DFT results

- CoSi2 (Fm-3m), randomly placed Rh atoms on Co sites, 2.9 per 100 lattice sites, or 9% of the Co sites: DFT (PBEsol) minimum Rh–Rh nearest-neighbor distance 3.74 Å, minimum interatomic distance r_min for Rh-Co pairs 3.75 Å, minimum interatomic distance r_min for Rh-Si pairs 2.40 Å, minimum Co–Co nearest-neighbor distance 3.71 Å, minimum interatomic distance r_min for Co-Si pairs 2.27 Å, minimum Si–Si nearest-neighbor distance 2.51 Å